Crystal	Space group	Case	Theory	Remark	Result
Ge4Se3S	P-1	As on Ge's site, an ordered alloy, on the 2i site with 1 S + 2 Se neighbours at a mean 2.53 Å	HSE06	-	shortest As–S bond length, q = +1 2.29 Å; As off-site displacement, q = +1 0.24 Å; shortest As–Se bond length, q = -1 2.43 Å; As off-site displacement, q = -1 0.93 Å
zinc-blende cadmium sulfide	F-43m	As at the S position	r²SCAN	this charge state isn't settled	shortest As–S bond length, q = +1 2.36 Å; As off-site displacement, q = +1 0.71 Å